First-principles data

Q: What does r2SCAN give for VLiTeO6 (P-31c, no. 163)?
A: The O 2p orbital occupancy per atom is 4.9 and the centroid of the occupied O 2p PDOS (E_VBM = 0) is -2.17 eV.

Task: estimate the r2SCAN result for Au4SiP8 (I41/a, no. 88).
Answer: K0 78 GPa